First-principles data

Compound & Case & Theory & Zr-Br distance (center to ligand) [Å] & Smallest Br-Zr-Br angle [degrees] & Largest Br-Zr-Br angle [degrees] \\
\hline
gaseous ZrBr4 & name: zirconium tetrabromide & ωB97X-D3(BJ) & 2.452 & 109 & 110 \\
gaseous ZrBr3⁺ & singlet, cation of: zirconium tribromide & ωB97X-D3(BJ) & 2.390 & 110 & 111 \\